Compound  Space group  Theory  Result
SrPdIO6  C2  r2SCAN meta-GGA  net moment 0.00 μB per atom
YCu2Sb2O4Se2  I4/mmm  r2SCAN+rVV10  nearest neighbours (Sb–O) 2.16 Å; nearest neighbours (Y–O) 2.35 Å; nearest neighbours (Cu–Se) 2.43 Å
Fe7C3  Pnma  r2SCAN meta-GGA  electrons per atom (filled shells, Fe 3d) 6.7; band centre from the Fermi level (filled shells, Fe 3d) -2.95 eV; electrons per atom (filled shells, C 2p) 3.5; band centre from the Fermi level (filled shells, C 2p) -5.80 eV
La2Ir4GaSn3  P-4m2  r2SCAN meta-GGA  field gradient Vzz (La) 4.35 ×10²¹ V/m²; field gradient's asymmetry (La) 0.12; quadrupole coupling size (La) 21.6 MHz; highest NQR line (La) 4.63 MHz; field gradient Vzz (Ga) -1.79 ×10²¹ V/m²; field gradient's asymmetry (Ga) 0.00
protoamphibole Mg7Si8O22F2  -  r2SCAN meta-GGA  bulk over shear modulus 1.71; longitudinal sound speed 7.53 km/s; transverse sound speed 4.32 km/s; mean sound speed 4.79 km/s; Debye temperature 635 K; minimum lattice thermal conductivity 1.8 W/(m K)
Hf5Fe4Ru  P4/mmm  r2SCAN meta-GGA  elastic constant (C11) 324 GPa; elastic constant (C12) 87.5 GPa; elastic constant (C13) 82.9 GPa; elastic constant (C33) 344 GPa; elastic constant (C44) 68.5 GPa; elastic constant (C66) 76.9 GPa
K3Ga3As4  Pnna  r2SCAN+rVV10  band centre from the valence band top (filled shells, As 4s) -9.94 eV; electrons per atom (filled shells, As 4p) 4.0; band centre from the valence band top (filled shells, As 4p) -1.97 eV
RbK2PaF8  I-4m2  r2SCAN shifted to the HSE06 gap  refractive index at long wavelengths 1.48; electronic permittivity 2.18; refractive index at 589 nm 1.49; birefringence at long wavelengths 0.002; birefringence at 589 nm 0.002; Abbe number 64
Rh2IrPd  R-3m  r2SCAN meta-GGA  unscreened plasma energy of free electrons 7.75 eV; least unscreened plasma energy over polarisations 7.00 eV; lowest plasmon 8.65 eV; plasmonic quality −ε1/ε2 at 633 nm 1.0; sunlight absorbed by an opaque piece 18 %; daylight through a 10 nm film 12 %
NbCo3  P6_3/mmc  r2SCAN meta-GGA  electrons per atom (filled shells, Nb 4d) 4.4; band centre from the Fermi level (filled shells, Nb 4d) -2.88 eV; electrons per atom (filled shells, Co 3d) 7.8; band centre from the Fermi level (filled shells, Co 3d) -2.02 eV
Fr3Ca2At2Br5  I4/mmm  r2SCAN+rVV10  mean Bader charge (Fr) 0.84 e; mean Bader charge (Ca) 1.55 e; mean Bader charge (At) -0.77 e; mean Bader charge (Br) -0.81 e
ordered PtTe1.5S0.5  C2/m  r2SCAN+rVV10  mean Bader charge (Pt) -0.20 e; mean Bader charge (Te) 0.26 e; mean Bader charge (S) -0.39 e
Hf6FeGa2  P-62m  r2SCAN meta-GGA  largest spin moment within a sphere 1.31 μB
Sc6RhIr5  Cmmm  r2SCAN meta-GGA  states at Fermi level with spin-orbit coupling 0.21 per eV per atom; cohesive energy with spin-orbit coupling 6.20 eV/atom
Ag2ClF  Cmce  r2SCAN shifted to the HSE06 gap  refractive index at 589 nm (along a) 2.03; refractive index at 589 nm (along b) 2.01; refractive index at 589 nm (along c) 2.03
ordered SnAs0.5P0.5  R-3m  r2SCAN meta-GGA  interband ε2 (0.5 eV) 6.7; interband ε2 (0.75 eV) 1.8; interband ε2 (1 eV) 1.1; interband ε2 (1.25 eV) 2.4; interband ε2 (1.5 eV) 9.5; interband ε2 (2 eV) 49